First-principles data

| crystal | case | functional | remark | result |
|---|---|---|---|---|
| BBB adsorbed on Si-terminated TaSi2(10-12) | - | rev-vdW-DF2 | the surface itself rearranges | shortest bond from adsorbate B to surface Si 2.01 Å; shortest bond from adsorbate B to surface Ta 2.25 Å; longest B-B bond length within the adsorbate 1.79 Å |
| BH3 adsorbed on bare NiSi(010), in the setting Pnma, whose b is the shortest axis | coverage 0.89 per nm², intact | vdW-DF2 | the thin slab distorts; the surface is metastable, as it has a lower form | shortest bond from adsorbate B to surface Si 2.10 Å |
| BBB on the Si-terminated (111) surface of C54-phase TiSi2 | - | rev-vdW-DF2 | the surface itself rearranges | shortest bond from adsorbate B to surface Si 1.97 Å; shortest bond from adsorbate B to surface Ti 2.25 Å; longest B-B bond length within the adsorbate 1.66 Å |
| B2 adsorbed on Si-terminated NiSi2(111) | - | rev-vdW-DF2 | - | shortest bond from adsorbate B to surface Si 1.92 Å; shortest bond from adsorbate B to surface Ni 2.22 Å; B-B bond length within the adsorbate 1.55 Å |